First-principles data

[EAM (force field)] TiWNi₂Al₄ (space group Pmm2) (remark: doubtful: it relaxed to a cell whose proportions differ from the given one's by over 8%; without LO-TO splitting): maximum zone-center phonon frequency (no LO-TO splitting) = 283 cm⁻¹
[MACE-MPA-0 (machine-learned potential)] UNi5 (space group F-43m), +1% biaxial strain in the (001) plane (remark: without LO-TO splitting): maximum zone-center phonon frequency (no LO-TO splitting) = 329 cm⁻¹